Calculated properties

- NaCl-type ZrB, no spin: r2SCAN density 5.72 g/cm³, cohesive energy 6.38 eV/atom, states at Fermi level 0.552 per eV per atom [lab value: ZrB (NaCl type, Fm-3m): density 6.5 g/cm³]